Computed values

InGaZnO4 (P2/m), diffusion of interstitial arsenic, with its cations ordered, path: the lowest for long-range travel along one line, charge +3
functional: hybrid DFT (HSE06)
remark: a rival form or path lies close; not checked against measurements
migration volume (positive if pressure raises the barrier): 1.0 Å³
slope of the migration barrier with tensile biaxial strain in the (001) plane: -178 meV/%
slope of the migration barrier with tensile strain under uniaxial stress along [100]: -78 meV/%

amorphous SiO2 with 4.1 OH per nm², reaction [C2H3O2]* + HfCp2Me2 → Me* + [C2H3O2]Hf(C5H5)2Me (HfCp2Me2 = bis(cyclopentadienyl)dimethylhafnium) at a full inhibitor layer of acetic acid (bound by AcOH + OH* → C2H3O2* + H2O; 3.4 per nm²), 1.45 nm² cell
functional: r2SCAN+rVV10
remark: not checked against measurements; one patch of a glass that a learned potential made; the separated products may be too high; the slab has a lower form
reaction energy (from the separated reactants to the separated products): -0.89 eV